Calculated properties

Si (001) (clean, 2x1, top 3 layers Ge), reaction SiH3CH3(g) → SiH2CH3* + H* (dissociative adsorption) at the two atoms of one dimer (bare Ge and bare Ge), 2.36 nm² cell; r2SCAN+rVV10; d(Si–Ge) at the TS (bond formed) 2.96 Å; d(H–Ge) at the TS (bond formed) 1.59 Å; TS bond length of the Si–H bond that is cleaved 2.10 Å; lower bound on the TS imaginary frequency 188 cm⁻¹
an isolated pair of neutral F and Hf atoms, lowest electronic state found, classical scattering by the repulsive part of the potential, by centre-of-mass energy; scalar-relativistic MP2 (remark: not checked against measurements); diffusion cross section at 100 eV 2.87 Å²; diffusion cross section at 300 eV 1.78 Å²; diffusion cross section at 1000 eV 0.953 Å²; diffusion cross section at 3000 eV 0.471 Å²
CH2CHCH adsorbed on the Mo(110) surface precovered with 9.1 × 10^14 O atoms/cm², 1.75 nm² cell; rev-vdW-DF2; shortest interfacial C–Mo bond, adsorbate C to surface Mo 2.17 Å; longest C-H bond length in the adsorbate 1.11 Å; maximum C-C bond length within the adsorbate 1.49 Å
gaseous GeMe3Cl; PBE0-D3(BJ); central-atom-to-ligand Ge-C distance 1.938 Å; central-atom-to-ligand Ge-Cl distance 2.183 Å; IAO atomic charge at the Ge center 1.07 e; Bader partial charge on the Ge centre 1.69 e